{"formula": "LaAlTe2", "sg": "Pm", "xc": "r2SCAN+rVV10", "C11 [GPa]": 77.4, "C12 [GPa]": 39.2, "C13 [GPa]": 32.8, "C22 [GPa]": 90.9, "C23 [GPa]": 31.1, "C33 [GPa]": 105}
{"formula": "tetragonal CaMgIn", "sg": "#129", "xc": "r²SCAN", "remark": "elastically unstable", "C11 [GPa]": 32.1, "C12 [GPa]": 44.9, "C13 [GPa]": 31.7, "C33 [GPa]": 57.6, "C44 [GPa]": 27.9, "C66 [GPa]": 37.9}